We ran PBEsol on a single Mg adatom on Si(111), with one CH3 on each top Si atom (remark: the same calculation in r2SCAN+rVV10 missed its lab check on metal adatoms) and found that its adsorption energy from the free atom, in one structure with a surface group's bond to H opened is 0.224 eV.